First-principles data

Q: What does r²SCAN+rVV10 with HSE06 band edges give for F-43m gallium arsenide (110) covered by Pnma calcium stannate (001)?
A: The barrier height for holes going from CaSnO3 to GaAs is -3.69 eV and the barrier height for electrons going from GaAs to CaSnO3 is -0.786 eV.